DFT results

PaBr5 (P21/c) | HSE06 | calculated band-gap energy 3.1 eV
orthorhombic Ir1 Mo1 P1 (Pnma) | r2SCAN | calculated band-gap energy 0.0 eV
tetragonal Au2 Ca1 Pt1 (P4/mmm) | HSE06 | calculated band-gap energy 0.0 eV
tetragonal Cr1 Ni12 Si3 (P4/mmm) | r2SCAN | calculated band-gap energy 0.0 eV
trigonal Al1 Cu2 Fe1 O4 (P-3m1) | HSE06 | calculated band-gap energy 1.7 eV
C24H21F2NO3 (P1) | r2SCAN+rVV10 | calculated band-gap energy 3.7 eV
tetragonal ordered Rb0.75Na0.25F (I4/mmm) | HSE06 | calculated band-gap energy 7.5 eV
Na3Sc2PaSe6 (C2/m) | HSE06 | calculated band-gap energy 0.0 eV
tetragonal As3 Ni1 Rh4 Y2 (P-4m2) | r2SCAN | calculated band-gap energy 0.0 eV
CsKZn2Sb2 (P-3m1) | HSE06 | calculated band-gap energy 1.3 eV
tetragonal Cu6 Mn1 S8 Ta1 (P-4m2) | HSE06 | calculated band-gap energy 1.2 eV
monoclinic Ba1 I1 S1 (C2/m) | HSE06 | calculated band-gap energy 2.3 eV
tetragonal Ag1 Ca1 F6 K2 (P4/mmm) | r2SCAN | calculated band-gap energy 0.0 eV
monoclinic Bi1 In2 Ni1 S6 (P2_1/m) | HSE06 | calculated band-gap energy 1.1 eV
PrBi2O4I (P4/mmm) | HSE06 (remark: 4f levels left out) | calculated band-gap energy 2.0 eV
tetragonal Ga2 Nb1 Pt1 (P4/mmm) | r2SCAN | calculated band-gap energy 0.0 eV